DFT results

Compound; Space group; Method; Lowest ω_opt(Γ) (< 0 if imaginary) [1/cm]
Na4PtO4; I4/m; SevenNet-0 (machine-learned potential); 105.8